[optB88-vdW//r2SCAN+rVV10] bare Ru(0001), reaction [C5H6O2]H* + Ru(EtCp)(dmpd) → [C5H6O2]Ru(EtCp)* + Hdmpd (Ru(EtCp)(dmpd) = (2,4-dimethylpentadienyl)(ethylcyclopentadienyl)ruthenium) at a full inhibitor layer of acetylacetone (enol) (bound by Hacac → C5H7O2* + ½ H2; 2.5 per nm²), 1.57 nm² cell (remark: not checked against measurements): energy of the adsorbed products relative to the separated reactants = -0.25 eV, reaction energy from the separated reactants to the separated products = 0.67 eV
[r2SCAN+rVV10] amorphous SiO2 film surface with an areal OH density of 4.1/nm², reaction O-H* + SiH3Cl → O-SiH2Cl* + H2, 1.45 nm² cell (remark: not checked against measurements; one patch of a glass that a learned potential made; the slab has a lower form): energy of the adsorbed products relative to the separated reactants = -0.98 eV, reaction energy from the separated reactants to the separated products = -0.93 eV, energy of the separated products relative to the separated reactants, with surface annealing = -1.14 eV, desorption energy E_des of the gas-phase product = 0.05 eV
[rev-vdW-DF2//r2SCAN+rVV10] Si(001)-(2×1):H with one Sb atom immediately below the reaction site, which is itself not part of the H coverage, reaction Cl* + H* → HCl(g) (recombinative desorption) at neighbouring atoms of two dimers in one row (Si-Cl and Si-H), 2.36 nm² cell (remark: not checked against measurements): reaction energy ΔE before by-product desorption, products adsorbed = 1.83 eV
[r2SCAN+rVV10//rev-vdW-DF2] reaction MoH2Cp2* + O* → MoH2(Cp)* + cyclo[CH(O)CHCHCHCH]* on Mo(110) (remark: this method puts whole depositions too far uphill): reaction energy relative to isolated adsorbed species, without coadsorbate interactions = -0.40 eV
[r2SCAN+rVV10//rev-vdW-DF2] splitting of Al(CH2CHCH2)Cl* into AlCl* + CH2CHCH2* on the mixed aluminum/iridium-terminated IrAl(110) surface (remark: this method puts whole depositions too far uphill): reaction energy relative to isolated adsorbed species, without coadsorbate interactions = -0.48 eV
[optB88-vdW//rev-vdW-DF2] TiBr2* + H* → TiBr* + HBr* on the Si-terminated C49-TiSi2(021) surface (lattice parameters a < c < b) (remark: this method puts whole depositions too far uphill): reaction energy relative to isolated adsorbed species, without coadsorbate interactions = 1.40 eV
[HSE06-D3(BJ)//r2SCAN+rVV10] hydroxylated monoclinic HfO2(-111), with 2.3 terminal OH, 2.3 bridging OH and 2.3 H2O per nm², etch step *Hf + *OH + HCl(g) → *Hf-Cl + H2O(g) (HCl turning OH into H2O), 1.31 nm² cell (remark: not checked against measurements): reaction energy from the separated reactants to the separated products = -0.55 eV, E(adsorbed products) − E(separated reactants) = -1.62 eV, desorption energy of the product molecule = 1.06 eV
[RPBE//rev-vdW-DF2] H loss from hfac* to give CF3C(O)CC(CF3)O* and H* on the (111) surface of copper, hfac: hexafluoroacetylacetonate (remark: not checked against measurements): reaction energy relative to isolated adsorbed species, without coadsorbate interactions = 0.62 eV